Calculated properties

CaBi2O(BO3)2 in Pnma by HSE → calculated layer band gap 4.63 eV
ZrCu2Zn in Fm-3m, single manganese impurity atom by r²SCAN (remark: it replaces Zn) → heat of solution at saturation 0.36 eV, change of volume 3.0 Å³ per solute atom, solute moment 4.0 μB
(110)-oriented Sc5Ir4Si10 surface in P4/mbm, outermost layer 2 Si, subsurface ScSi4 by r²SCAN → work function 4.49 eV
(0001)-oriented Ba10(PO4)6S surface in P-3, outermost layer Ba, subsurface 3 O, from the bulk band edges by HSE → electron affinity 0.04 eV